HSE06@PBE gives MgCdSe2 (R3m, no. 160) a calculated bandgap of 2.19 eV. PW91 predicts that a nanosheet of Sb4S3SeTe2 (uniaxial Δa/a_0 = +4% at fixed transverse dimensions, with a the shortest lattice vector) has a calculated bandgap of 0.50 eV.